Computed values

## Al7N3Sb4 (space group R3), on the lattice of Ga7N3Sb4
HSE06 hybrid DFT results
calculated band gap: 1.24 eV

## tetragonal Na2Bi2O2SSe (space group P4mm), +0.75% axial strain in the [001] direction
PET-OMAD-S+D3(BJ) (machine-learned potential) results
volume: 18.1 Å³/atom

## tetragonal ordered InP0.4As0.6 (space group I-4m2)
r2SCAN meta-GGA results
lowest optical phonon at the zone centre (negative if imaginary): 46.28 cm⁻¹

## cubic ZrFe4Au (space group F-43m)
DFT-LDA results
net magnetic moment: 1.01 μB/atom

## tetragonal AuGaS2 (space group I-42d)
r2SCAN meta-GGA results
mean electron effective mass: 0.08 m_e

## trigonal SrCa2Te3 (space group P-3m1)
HSE06 hybrid DFT results
calculated smallest direct gap: 3.376 eV

## tetragonal MgRhCu2 (space group P4/mmm)
rMS-RPBEl results
volume: 13.4 Å³/atom

## monoclinic Ba2Ag5YSe5S (space group Cm)
r2SCAN meta-GGA results
lowest optical phonon at the zone centre (negative if imaginary): 30.81 cm⁻¹
mean electronic relative permittivity: 7.064
long-wavelength refractive index (mean over directions): 2.658

## CdZn3SeTe3 (space group Amm2)
Stillinger-Weber (force field) results
volume: 28.2 Å³/atom

## tetragonal La2Mn2O3S2 (space group I4/mmm)
PET-OMat-S (machine-learned potential) results
volume: 17.5 Å³/atom

## cubic BaSrCuAg (space group F-43m)
MS2 results
density of states within about 0.2 eV of the Fermi level: 0.767 states/eV per atom
mean Fermi velocity: 4.815 10⁵ m/s

## Ca6Ni2PdIn3 (space group Cmmm)
DFT (PBEsol) results
volume: 23.4 Å³/atom

## CoN (space group F-43m), -4.5% uniaxial strain along [110], other dimensions held
PET-OMAD-S (machine-learned potential) results
lowest optical phonon at the zone centre (negative if imaginary): 663.7 cm⁻¹

## Mg2Zn3S4Se (space group I-4m2)
DFT (PBEsol) results
shear modulus (Hill average): 24.12 GPa
Young's modulus (Hill average): 64.58 GPa
elastic constant C11: 110.7 GPa
elastic constant C12: 32.18 GPa
elastic constant C13: 56.07 GPa

## orthorhombic MoPt2 (space group Immm), -3% axial strain in the [010] direction
OFR2 results
density of states within about 0.2 eV of the Fermi level: 0.607 states/eV per atom
mean Fermi velocity: 5.161 10⁵ m/s
energy relative to the unstrained cell: 11.16 meV/atom
uniaxial stress, positive in tension: -7.804 GPa

## rhombohedral CdAl4P4Se (space group R3m)
PET-OMAD-S (machine-learned potential) results
shear modulus (Hill average): 37.32 GPa
Young's modulus (Hill average): 96.23 GPa
elastic constant C11: 130.9 GPa
elastic constant C12: 51.72 GPa
elastic constant C13: 42.19 GPa
elastic constant C33: 151.4 GPa